Calculated properties

gallium zinc oxide (amorphous, 5 Ga per 1 Zn), O atom (bonded to 3 Ga; 3.05 Å from the defect) at an O vacancy holding two H (charge +2; as one H on metal and a hydroxyl; the missing O was bonded to 2 Ga and 1 Zn; nearest metals Ga at 1.8 Å, Ga at 2.1 Å, Zn at 2.5 Å, Ga at 2.9 Å and Ga at 3.1 Å) / HSE06 on r²SCAN geometries (remark: such values missed their lab check; a learned potential made the glass) / quadrupole coupling C_Q of ¹⁷O 6.39 MHz
gallium zinc oxide (amorphous, 1 Ga per 1 Zn), O atom (bonded to 2 Ga and 1 Zn; to 2 Ga and 2 Zn without the defect; 1.90 Å from the defect) at interstitial H (charge +1; as a hydroxyl; nearest metals Zn at 2.5 Å, Ga at 2.5 Å, Zn at 2.5 Å, Zn at 2.6 Å and Ga at 2.8 Å) / r²SCAN (remark: such values missed their lab check; a learned potential made the glass; includes a lasting rearrangement of the glass) / quadrupole coupling C_Q of ¹⁷O 5.17 MHz / field-gradient asymmetry η 0.66
amorphous indium gallium zinc oxide with an atomic ratio of In:Ga:Zn = 2:3:1, O atom (neighbours Zn at 1.91 Å (which has 4 O), In at 2.09 Å (5 O), In at 2.11 Å (5 O); 2.46 Å from the defect) at an O vacancy (charge 0; the missing O was bonded to 2 In and 1 Ga; nearest metals Ga at 1.5 Å, In at 1.7 Å, In at 2.5 Å, Ga at 2.8 Å and Zn at 3.1 Å) / HSE06 on r²SCAN geometries (remark: such values missed their lab check; a learned potential made the glass) / quadrupole coupling C_Q of ¹⁷O 5.23 MHz / field-gradient asymmetry η 0.47
amorphous In-Zn oxide (In:Zn = 1:3), O atom (bonded to 1 In and 2 Zn; 2.59 Å from the defect) at interstitial H (charge -1; as H on metal; nearest metals Zn at 1.7 Å, In at 1.9 Å, Zn at 2.2 Å, In at 2.5 Å and Zn at 2.9 Å) / HSE06 on r²SCAN geometries (remark: such values missed their lab check; a learned potential made the glass; usually not the lowest form at this charge) / quadrupole coupling C_Q of ¹⁷O 2.36 MHz